DFT results

formula  symmetry  theory  bulk elastic modulus [GPa]
IrRh5Pt2Al8  Fmmm  PET-OMat-S (machine-learned potential)  191